Relaxed structures from a DFT study of these cases:
- Rh in place of one Co atom 0.2 Å below the Al/Co-terminated CoAl(110) surface
- Rh in place of one Co atom 2.1 Å below the Al/Co-terminated CoAl(110) surface
- Rh in place of one Co atom 4.1 Å below the Al/Co-terminated CoAl(110) surface

They can include metastable forms, forms that only their symmetry keeps from distorting, and reference structures, such as a clean host or a free molecule. Many lattices were held, and may come from another functional. Learned potentials proposed many of the starting structures, and made any amorphous part.

A slab (36 Al, 35 Co and 1 Rh atoms), relaxed in rev-vdW-DF2 with the first 24 atoms held:
72
Lattice="8.509 0 0 -2.8363 8.0223 0 0 0 23.5" pbc="T T F"
Al 0 0 5.5
Co 6.145 0.669 5.5
Al 3.782 1.337 5.5
Co 1.418 2.006 5.5
Al -0.945 2.674 5.5
Co 5.2 3.343 5.5
Al 2.836 4.011 5.5
Co 0.473 4.68 5.5
Al -1.891 5.348 5.5
Co 4.255 6.017 5.5
Al 1.891 6.685 5.5
Co -0.473 7.354 5.5
Co 4.255 0 7.506
Al 1.891 0.669 7.506
Co -0.473 1.337 7.506
Al 5.673 2.006 7.506
Co 3.309 2.674 7.506
Al 0.945 3.343 7.506
Co -1.418 4.011 7.506
Al 4.727 4.68 7.506
Co 2.364 5.348 7.506
Al 0 6.017 7.506
Co -2.364 6.685 7.506
Al 3.782 7.354 7.506
Al 0 0 9.503
Co 6.145 0.669 9.511
Al 3.782 1.338 9.505
Co 1.418 2.007 9.512
Al -0.946 2.675 9.507
Co 5.2 3.343 9.513
Al 2.836 4.011 9.506
Co 0.472 4.679 9.513
Al -1.891 5.347 9.507
Co 4.255 6.016 9.512
Al 1.891 6.684 9.505
Co -0.473 7.353 9.511
Co 4.254 0 11.503
Al 1.892 0.669 11.521
Co -0.472 1.337 11.504
Al 5.674 2.007 11.527
Co 3.31 2.676 11.508
Al 0.945 3.344 11.529
Co -1.418 4.011 11.515
Al 4.728 4.679 11.529
Co 2.363 5.347 11.508
Al -0.001 6.015 11.527
Co 6.144 6.686 11.504
Al 3.78 7.353 11.521
Al 0 0 13.517
Co 6.146 0.665 13.503
Al 3.785 1.335 13.521
Co 1.424 2.003 13.505
Al -0.939 2.66 13.527
Co 5.195 3.341 13.514
Al 2.836 4.011 13.531
Co 0.478 4.682 13.514
Al 6.612 5.362 13.527
Co 4.249 6.019 13.505
Al 1.888 6.687 13.52
Co -0.473 7.358 13.503
Co 4.255 0 15.438
Co -0.457 1.301 15.446
Co 3.326 2.664 15.443
Co 2.347 5.359 15.443
Co 6.13 6.722 15.446
Rh -1.418 4.011 15.536
Al 1.903 0.672 15.656
Al 5.663 1.955 15.666
Al 0.996 3.316 15.664
Al 4.677 4.707 15.664
Al 0.01 6.068 15.666
Al 3.77 7.351 15.656

A slab (36 Al, 35 Co and 1 Rh atoms), relaxed in rev-vdW-DF2 with the first 24 atoms held:
72
Lattice="8.509 0 0 -2.8363 8.0223 0 0 0 23.5" pbc="T T F"
Al 0 0 5.5
Co 6.145 0.669 5.5
Al 3.782 1.337 5.5
Co 1.418 2.006 5.5
Al -0.945 2.674 5.5
Co 5.2 3.343 5.5
Al 2.836 4.011 5.5
Co 0.473 4.68 5.5
Al -1.891 5.348 5.5
Co 4.255 6.017 5.5
Al 1.891 6.685 5.5
Co -0.473 7.354 5.5
Co 4.255 0 7.506
Al 1.891 0.669 7.506
Co -0.473 1.337 7.506
Al 5.673 2.006 7.506
Co 3.309 2.674 7.506
Al 0.945 3.343 7.506
Co -1.418 4.011 7.506
Al 4.727 4.68 7.506
Co 2.364 5.348 7.506
Al 0 6.017 7.506
Co -2.364 6.685 7.506
Al 3.782 7.354 7.506
Al 0.001 0 9.508
Co 6.143 0.674 9.508
Al 3.78 1.336 9.507
Co 1.418 2.006 9.513
Al -0.944 2.675 9.507
Co 5.202 3.337 9.508
Al 2.835 4.011 9.508
Co 0.472 4.68 9.513
Al -1.89 5.349 9.508
Co 4.254 6.017 9.51
Al 1.89 6.685 9.508
Co -0.472 7.354 9.513
Co 4.25 0.002 11.513
Al 1.889 0.668 11.528
Co -0.472 1.342 11.512
Al 5.672 2.005 11.535
Co 3.308 2.669 11.512
Al 0.947 3.343 11.528
Co -1.413 4.009 11.513
Al 4.736 4.656 11.5
Co 2.358 5.346 11.51
Al 0 6.017 11.53
Co -2.358 6.687 11.51
Al 3.773 7.377 11.501
Al 0.021 0.035 13.547
Co 6.14 0.677 13.524
Al 3.781 1.337 13.54
Co 1.418 2.005 13.515
Al 7.563 2.673 13.54
Co 5.204 3.334 13.524
Al 2.814 3.976 13.547
Co 0.479 4.673 13.518
Al -1.848 5.337 13.548
Rh 4.254 6.016 13.532
Al 1.847 6.696 13.548
Co -0.48 7.36 13.518
Co 4.248 0.007 15.468
Co -0.476 1.346 15.468
Co 3.309 2.664 15.468
Co -1.414 4.003 15.468
Co 2.353 5.344 15.479
Co -2.355 6.688 15.478
Al 1.886 0.669 15.671
Al 5.671 2.005 15.671
Al 0.948 3.341 15.671
Al 4.735 4.655 15.734
Al -0.001 6.016 15.671
Al 3.772 7.377 15.734

A slab (36 Al, 35 Co and 1 Rh atoms), relaxed in rev-vdW-DF2 with the first 24 atoms held:
72
Lattice="8.509 0 0 -2.8363 8.0223 0 0 0 23.5" pbc="T T F"
Al 0 0 5.5
Co 6.145 0.669 5.5
Al 3.782 1.337 5.5
Co 1.418 2.006 5.5
Al -0.945 2.674 5.5
Co 5.2 3.343 5.5
Al 2.836 4.011 5.5
Co 0.473 4.68 5.5
Al -1.891 5.348 5.5
Co 4.255 6.017 5.5
Al 1.891 6.685 5.5
Co -0.473 7.354 5.5
Co 4.255 0 7.506
Al 1.891 0.669 7.506
Co -0.473 1.337 7.506
Al 5.673 2.006 7.506
Co 3.309 2.674 7.506
Al 0.945 3.343 7.506
Co -1.418 4.011 7.506
Al 4.727 4.68 7.506
Co 2.364 5.348 7.506
Al 0 6.017 7.506
Co -2.364 6.685 7.506
Al 3.782 7.354 7.506
Al 0 0 9.51
Co 6.152 0.671 9.513
Al 3.772 1.361 9.48
Co 1.412 2.009 9.516
Al 7.562 2.674 9.509
Co 5.202 3.349 9.516
Al 2.836 4.011 9.515
Co 0.471 4.674 9.516
Al -1.89 5.348 9.509
Co 4.26 6.013 9.516
Al 1.9 6.661 9.48
Co -0.48 7.351 9.513
Rh 4.254 0 11.527
Al 1.847 0.683 11.542
Co 8.03 1.343 11.522
Al 5.692 2.042 11.542
Co 3.305 2.683 11.526
Al 0.947 3.343 11.541
Co -1.418 4.011 11.522
Al 4.725 4.679 11.541
Co 2.368 5.339 11.526
Al -0.02 5.98 11.542
Co -2.358 6.679 11.522
Al 3.825 7.339 11.542
Co 6.15 0.67 13.536
Co 1.41 2.01 13.533
Co 5.201 3.351 13.533
Co 0.471 4.671 13.533
Co 4.261 6.012 13.533
Co -0.478 7.352 13.536
Al -0.001 0 13.552
Al 3.771 1.363 13.594
Al 7.56 2.673 13.552
Al 2.836 4.011 13.554
Al -1.888 5.349 13.552
Al 1.9 6.659 13.594
Co 4.254 0 15.486
Co 8.034 1.336 15.47
Co 3.303 2.69 15.489
Co -1.419 4.011 15.469
Co 2.368 5.332 15.489
Co -2.363 6.686 15.47
Al 1.889 0.671 15.675
Al 5.671 2.007 15.675
Al 0.938 3.34 15.682
Al 4.733 4.682 15.682
Al 0 6.015 15.675
Al 3.782 7.351 15.675
